1. monoclinic VK2RbO4 [Cc, monoclinic]: HSE06 calculated VBM–CBM gap 5.58 eV
2. hexagonal CuNiSi [P63/mmc, hexagonal]: r2SCAN ΔH_f -0.27 eV per atom
3. tetragonal PdCu3O4 [P42/m, tetragonal]: r2SCAN (remark: the magnetic order is undecided) largest local moment 0.59 μ_B, μ_0M 0.00 T, magnitude of the spin polarisation P at the Fermi energy 0.0 %, magnetic energy difference ΔE = E_other − E_FM (lowest-energy other order) -3 meV per magnetic atom
4. monoclinic NiPO2F3 [Cc, monoclinic]: r²SCAN+U+rVV10 atomic volume 13.2 A^3/atom